r²SCAN+rVV10 run on Sc2Ti2Sn2N in I4/mmm, (001) face, 7.4 Å thick layer finished: E_vac − E_F = 3.7 eV
HSE06+D3(BJ) run on NaOsOCl4 in C2/m, isolated sheet, thickness of 2 layers (remark: doubtful: this k-mesh is coarse for a metal) finished: E_vac − E_F = 7.2 eV
PBEsol run on gallium mononitride, film with its surfaces parallel to the (110) planes, thickness ~8 Å, Al replacing the outermost Ga atoms finished: E_vac − E_F = 4.5 eV
PBEsol run on D022 WNi3, (100) face, 8.9 Å thick layer finished: E_vac − E_F = 5.0 eV